RbNaHgF6 (space group P312)
functional: LDA
remark: doubtful: the average over energy may be far from the value at the Fermi level itself, and can even change the other way
density of states within about 0.4 eV of the Fermi level: 0.623 states/eV per atom

Pd3S8 (space group R-3), S-site P (P_S) (4-fold site), 1 in 24
functional: r²SCAN
density of states within about 0.4 eV of the Fermi level: 0.464 states/eV per atom

VNi (space group Cmmm)
functional: SG4
density of states within about 0.4 eV of the Fermi level: 1.271 states/eV per atom

Nb5Bi (space group C2/m), Bi-site Sb (Sb_Bi), 1 in 4
functional: HSE06
density of states within about 0.4 eV of the Fermi level: 0.582 states/eV per atom

Ti3Pt (space group Pm-3n), In substituting for Ti, 1 in 24
functional: OFR2
density of states within about 0.4 eV of the Fermi level: 1.157 states/eV per atom

Hf3P (space group Cmcm), neutral Hf vacancy (10-fold site), 24-atom cell
functional: r²SCAN
density of states within about 0.4 eV of the Fermi level: 0.674 states/eV per atom

YScSe2 (space group R3m), neutral Se vacancy (site 2 of 2), 28-atom cell
functional: r²SCAN
density of states within about 0.4 eV of the Fermi level: 0.466 states/eV per atom

K2NbCl6 (potassium hexachloroniobate(IV)) (space group P4/mnc), Cl-site Br (Br_Cl) (1-fold site), 1 in 24
functional: GGA-PBEsol
density of states within about 0.4 eV of the Fermi level: 0.771 states/eV per atom

Nb2CN (space group P-6m2), N-site As (As_N) (site 2 of 2), 1 in 12
functional: r²SCAN
density of states within about 0.4 eV of the Fermi level: 0.488 states/eV per atom

Ta3NiS6 (space group P6322)
functional: GGA-PBEsol
density of states within about 0.4 eV of the Fermi level: 0.509 states/eV per atom
spin polarisation near the Fermi level: 0.31 %
largest spin moment on one atom: 0.678 μB

Pt (space group Fm-3m), Sb substituting for Pt, 1 in 27
functional: vdW-DF2
density of states within about 0.4 eV of the Fermi level: 1.589 states/eV per atom

Ti4Pt3 (space group R-3), neutral H interstitial defect (H_i), 28-atom cell
functional: optB86b-vdW
density of states within about 0.4 eV of the Fermi level: 1.065 states/eV per atom

Hf2PbC (space group P63/mmc), P substituting for C, 1 in 8
functional: optB88-vdW
density of states within about 0.4 eV of the Fermi level: 0.395 states/eV per atom

NbCrP (space group P31m), P-site Cl (Cl_P) (next to 6 Cr and 3 Nb), 1 in 9
functional: HSE06
density of states within about 0.4 eV of the Fermi level: 0.471 states/eV per atom
spin polarisation near the Fermi level: 1.29 %
net spin moment of the cell: 18.64 μB
largest spin moment on one atom: 3.064 μB

C14 TaCo2 (space group P63/mmc), Mo substituting for Ta, 1 in 12
functional: r²SCAN+rVV10
density of states within about 0.4 eV of the Fermi level: 1.187 states/eV per atom
spin polarisation near the Fermi level: -17.34 %
net spin moment of the cell: 38.31 μB
largest spin moment on one atom: 1.693 μB

Ag5Cu2 (space group I4/mmm), Ag-site Au (Au_Ag) (site 3 of 3), 1 in 25
functional: GGA-PBEsol
density of states within about 0.4 eV of the Fermi level: 0.277 states/eV per atom

Ga3NAsSb (space group Cm), neutral Ga-site vacancy (V_Ga) (site 1 of 3), 36-atom cell
functional: GGA-PBEsol
density of states within about 0.4 eV of the Fermi level: 0.169 states/eV per atom

Mo3Ni (space group Pm-3n), Mo-site Pb (Pb_Mo), 1 in 24
functional: LDA
density of states within about 0.4 eV of the Fermi level: 1.035 states/eV per atom

Y3AlN (space group Pm-3m)
functional: optPBE-vdW
density of states within about 0.4 eV of the Fermi level: 0.398 states/eV per atom

Ti4MnSe8 (space group R-3m), Pb substituting for Ti (site 2 of 2), 1 in 16
functional: GGA-PBEsol
density of states within about 0.4 eV of the Fermi level: 0.499 states/eV per atom
largest spin moment on one atom: 4.033 μB

TaWN2 (space group Cmc21), Ta-site Bi (Bi_Ta), 1 in 8
functional: TM
density of states within about 0.4 eV of the Fermi level: 0.365 states/eV per atom

Ti2V11 (space group R-3m), neutral vanadium-site vacancy (v_V) (6-fold site), 52-atom cell
functional: GGA-PBEsol
density of states within about 0.4 eV of the Fermi level: 1.320 states/eV per atom

MgMoPt6 (space group P4/mmm), neutral Mo-on-Pt antisite (Mo_Pt) (next to 4 Mg and 8 Pt), 32-atom cell
functional: HSE06
density of states within about 0.4 eV of the Fermi level: 0.543 states/eV per atom

Ti2S3 (titanium(III) sulfide) (space group R-3), Ti-site Sn (Sn_Ti) (site 2 of 3), 1 in 12
functional: BLYP
density of states within about 0.4 eV of the Fermi level: 0.641 states/eV per atom

Ag3Cu4 (space group R-3m), Ag-site Mg (Mg_Ag) (next to 12 Ag), 8.33% Mg
functional: r²SCAN
density of states within about 0.4 eV of the Fermi level: 0.274 states/eV per atom

SrNi2Ge (space group P63/mmc), neutral Ni-site vacancy (V_Ni), 32-atom cell
functional: r²SCAN
density of states within about 0.4 eV of the Fermi level: 0.572 states/eV per atom

ScNi4As2 (space group P42/mnm), Sc-site Zr (Zr_Sc), 1 in 4
functional: OFR2
density of states within about 0.4 eV of the Fermi level: 0.734 states/eV per atom

CeCoSi2 (space group Cmcm), Si-site Al (Al_Si) (3-fold site), 1 in 16
functional: r²SCAN+SOC
density of states within about 0.4 eV of the Fermi level: 1.267 states/eV per atom

TaCoAl5 (space group P4/mmm), neutral Ta-on-Al antisite (Ta_Al) (12-fold site), 28-atom cell
functional: GGA-PBEsol
density of states within about 0.4 eV of the Fermi level: 0.459 states/eV per atom

Ni2Ge (dinickel germanide) (space group P63/mmc), Ge-site Ga (Ga_Ge), 1 in 12
functional: HSE06
density of states within about 0.4 eV of the Fermi level: 0.394 states/eV per atom

Ba3Sn2BiO9 (space group P-3m1)
functional: GGA-PBEsol
density of states within about 0.4 eV of the Fermi level: 0.085 states/eV per atom

MgPt5As (space group P4/mmm)
functional: MS0
density of states within about 0.4 eV of the Fermi level: 0.398 states/eV per atom